According to DD-PBE0, H_i in a-In-Sn-Zn-O (In:Sn:Zn = 3:1:2) (N = 145 atoms, sample 3) (remark: a learned potential made the glass; the activation energy is too high, to judge by measurements on In-Ga-Zn oxides) has a macroscopic migration barrier, highest saddle on the easiest long-range path minus deepest-site energy, q = +1 of 1.17 eV.

At the HSE level, H_i in a-In-Si-Zn-O (In:Si:Zn = 3:1:2) (N = 145 atoms, sample 6) (remark: a learned potential made the glass; the activation energy is too high, to judge by measurements on In-Ga-Zn oxides) shows a macroscopic migration barrier, highest saddle on the easiest long-range path minus deepest-site energy, q = +1 of 1.15 eV.

According to HSE, amorphous tin zinc oxide (Sn:Zn = 1:2 in atomic ratio) with interstitial hydrogen (N = 154 atoms, sample 2) (remark: a learned potential made the glass; the activation energy is too high, to judge by measurements on In-Ga-Zn oxides) has a macroscopic migration barrier, highest saddle on the easiest long-range path minus deepest-site energy, q = +1 of 1.34 eV.

At the HSE06 (relaxed in HSE06) level, interstitial H in amorphous In-Si oxide (In:Si = 14:1) (152-atom sample no. 6) (remark: a learned potential made the glass; the activation energy is too high, to judge by measurements on In-Ga-Zn oxides) shows a macroscopic migration barrier, highest saddle on the easiest long-range path minus deepest-site energy, q = +1 of 1.46 eV.

At the HSE06 (relaxed in HSE06) level, interstitial H in amorphous In-Ti oxide (In:Ti = 5:1) (155-atom sample no. 4) (remark: a learned potential made the glass; the activation energy is too high, to judge by measurements on In-Ga-Zn oxides) shows a macroscopic migration barrier, highest saddle on the easiest long-range path minus deepest-site energy, q = +1 of 1.11 eV.

According to r²SCAN, H_i in a-In-Al-Zn-O (In:Al:Zn = 3:1:2) (N = 154 atoms, sample 6) (remark: a learned potential made the glass; the activation energy is too high, to judge by measurements on In-Ga-Zn oxides) has a macroscopic migration barrier, highest saddle on the easiest long-range path minus deepest-site energy, q = +1 of 1.06 eV.